r2SCAN run on Heusler Rh2MnGe in Fm-3m, (111) surface, ending in Mn over Rh finished: work function = 3.79 eV